{"compound": "WMo3VC5", "space_group": "Amm2", "method": "OFR2", "electronic density of states near the Fermi level (within about 0.2 eV) [states/eV per atom]": 0.389}
{"compound": "BiSb3S3", "space_group": "R-3m", "method": "r2SCAN+D3(BJ)", "a-axis lattice constant [Å]": 4.062, "unit cell dimension c [Å]": 79.25, "mass density [g cm⁻³]": 5.898, "nearest-neighbor distance averaged over all atoms [Å]": 2.779, "shortest S nearest-neighbour distance [Å]": 2.709, "maximum first-shell S–neighbour separation r_max [Å]": 2.989}
{"compound": "CaPdSi2Ge", "space_group": "I4mm", "method": "GAM", "remark": "doubtful: it relaxed to a cell whose proportions differ from the given one's by over 8%", "enthalpy of formation [eV per atom]": -0.25}
{"compound": "C6H6BIO2", "space_group": "P-1", "method": "rVV10", "remark": "doubtful", "m_h* (harmonic average over directions) [m0]": 3.532}